## Gd2Fe3Ni7 (Cmmm)
DFT-r2SCAN results
E_f: -0.21 eV per atom

## NdDyBiO4Cl (P4mm)
DFT-HSE06 results
remark: 4f levels left out
theoretical E_gap: 2.98 eV

## barium hafnium indium phosphide (BaHfInP3) (Cmcm, No. 63)
DFT-r2SCAN results
B_0: 55 GPa

## cesium zinc gallium antimonide (Cs4Zn7Ga3Sb13) (R3c, No. 161), temperature: 300
DFT-r2SCAN results
c-axis phonon thermal conductivity κ_ph at T = 300 K (Boltzmann transport equation, r²SCAN meta-GGA): 1.25 W/(m·K)

## LaCsSiO4 (P212121, No. 19)
DFT-r2SCAN results
atomic volume: 16.2 Å³/atom

## yttrium technetium silicide (Y2Tc3Si) (P63/mmc, No. 194)
r²SCAN+rVV10 results
mass per unit volume: 7.78 g cm⁻³
energy relative to competing phases: 37 meV atom⁻¹
cohesive energy (E_coh): 5.97 eV per atom
Fermi-level density of states: 0.62 per eV per atom

## ytterbium nickel silicide (YbNiSi2) (Cmcm, No. 63)
DFT-r2SCAN results
E_f: -0.76 eV per atom

## gallium titanium oxide (Ga2Ti2O7) (C2/m, No. 12), (2 0 -1) surface
DFT-r2SCAN results
surface energy σ: 0.84 J/m2